Computed values

C on Si's site near the interface of SiO2 on 4H-SiC(1-100) (0.3 Å into the 4H-SiC from interface 2, at a site bonded to 3 C + 1 O) was studied in TASK (remark: one site in one model; includes a wider rearrangement of the stack; the same calculation in HSE06 missed its lab check), where its ε(+2/0) − E<sub>VBM</sub>, 4H-SiC equals 0.31 eV.